Calculated properties

1. WCo₂Ni in I4̄m2, neutral Ni_Co defect (site 2 of 2), 36-atom cell, μ_i = μ_i(pure element): r2SCAN energy of formation -0.1 eV
2. Sr₂Ca(110) surface in I4/mmm, 5.8 Å slab: r2SCAN+D4 γ_surf 0.4 J/m^2
3. wurtzite MgSe in P6₃mc, Ga_Mg defect, site fraction 1/24: HSE06 calculated largest energy gap near the Fermi level 2.382 eV, calculated gap between the highest occupied and lowest unoccupied levels 0.507 eV, net magnetic moment of the simulation cell (spin only) 1 Bohr magnetons, max. atomic spin moment m_s 0.271 Bohr magnetons [measured: undoped MgSe (zincblende, F-43m): band gap 4.0 eV]
4. Fe₂Pd₈Ag(100) surface in C2/m, 19.8 Å slab: PBEsol γ_surf 2.1 J/m^2
5. Ni₂Zr₃Ge₄ in C2/m: r2SCAN a-axis lattice constant 10.08 Å, lattice constant b 3.999 Å, lattice parameter c 7.742 Å, crystallographic density D_x 7.651 g/cm^3, mean nearest-neighbour distance 2.474 Å, angle between the a and c axes of the conventional cell 108.6 °
6. cubic TiAl₃, Pd_Ti defect, site fraction 1/8: MVS density of states N(E) averaged over approximately E_F ± 0.4 eV 0.436 states/eV per atom
7. Zr₂TiS₃Se₃, Ta_Zr defect (next to 3 S and 3 Se) in a sheet, site fraction 1/6: r2SCAN substitutional energy 1.9 eV
8. V5Se2S2 in C2/m, (001) surface, 19.3 Å film: r2SCAN+D3(BJ) (remark: doubtful: it includes the strain energy of another functional's geometry) γ_surf 1.1 J/m^2
9. VS2 in Cmce, sheet, 3 layers: mBEEF (remark: doubtful: so small a gap may close between the k-points) calculated energy gap 0.1 eV
10. ordered LaAs₀.₄P₀.₄Sb₀.₂ in C2/m: r2SCAN (remark: doubtful: it includes the strain energy of another functional's geometry) ΔH_mix relative to La₅P₄Sb (C2/m) and La₅As₄Sb (C2/m) 2.726 meV/atom
11. YNiO3 in Pnma, (001) surface, 10.3 Å film: PBEsol γ_surf 1.4 J/m^2
12. Fr2CrSe2 in Ibam, Li substituting for Cr, 1 in 6: r2SCAN density of states N(E) averaged over approximately E_F ± 0.4 eV 0.355 states/eV per atom, spin polarisation of the electronic states near the Fermi level 100 %, net magnetic moment of the simulation cell (spin only) 19 Bohr magnetons, max. atomic spin moment m_s 3.689 Bohr magnetons